Simulation summary

Eu$_4$MgSr (P4/mmm); r²SCAN (remark: doubtful: the average over energy may be far from the value at the Fermi level itself, and can even change the other way); DOS near E$_F$ (about ±0.2 eV) 1.404 states/eV per atom; spin polarisation in the vicinity of the Fermi level 44.90 %